When a monoclinic aluminum orthoniobate(100) slab (5.8 Å thick film) is calculated with PBEsol, the nearest-neighbor distance averaged over all atoms is 1.842 Å, the geometric slab thickness excluding atomic radii is 4.072 Å and the minimum atomic pair distance r$_{min}$ is 1.805 Å.